First-principles data

Crystal & Space group & Theory & Main peak of electron energy loss by TDDFT [eV] \\
\hline
LiH & Fm-3m & time-dependent r²SCAN & 15.8 \\
K2TcCl6 & Fm-3m & time-dependent LDA & 23.3 \\
KBr3 & Pnma & time-dependent r²SCAN & 20.3 \\
Mg2Be2P2S & R-3m & time-dependent r²SCAN & 18.2 \\
W4Tc & I4/m & time-dependent LDA & 25.5 \\
Rh4H3 & Fd-3m & time-dependent r²SCAN & 31.5 \\
MgHSCl & Pmn21 & time-dependent LDA & 19.3 \\
ZrIrSi & Pnma & time-dependent r²SCAN & 21.2 \\
cesium molybdenum bromide (Cs2MoBr6) & I4/mmm & time-dependent LDA & 20.0 \\
intermetallic OsIr3PtBe3 & P4mm & time-dependent r²SCAN & 29.5 \\
molybdenum ruthenium phosphide (MoRuP2) & P63/mmc & time-dependent LDA & 23.8 \\
VW8AlSi2 & P42/mmc & time-dependent r²SCAN & 23.6 \\
chromium boride (Cr2B3) & Cmcm & time-dependent LDA & 25.5 \\
MoAlB MAB phase & Cmcm & time-dependent LDA & 21.9 \\
TcIr2 & Cmcm & time-dependent LDA & 31.6 \\
VMoB2 & Amm2 & time-dependent LDA & 25.2 \\
lithium thorium chloride (Li2ThCl6) & C2/m & time-dependent LDA & 23.2 \\
aluminum antimonate (AlSbO4) & Cmmm & time-dependent r²SCAN & 24.8 \\
rock-salt europium sulfide & Fm-3m & time-dependent LDA & 13.7 \\
intermetallic CrIrPtBe & P4mm & time-dependent r²SCAN & 29.0 \\
CeRh6Si4 & P-6m2 & time-dependent LDA & 25.6 \\
intermetallic TiAu4 & I4/m & time-dependent LDA & 24.7 \\
Li2Mo3Ir15 & C2/m & time-dependent r²SCAN & 30.5 \\
lithium chloride (LiCl) & P63/mmc & time-dependent LDA & 19.9 \\